First-principles data

| compound | space group | case | theory | electronic permittivity | experiment |
|---|---|---|---|---|---|
| cubic BaSnO3 | Pm-3m | geometry optimized at the r²SCAN-D4 level | r2SCAN | 4.33 | electronic permittivity 3.39 (single crystal, 298 K, melt-grown, ellipsometry) |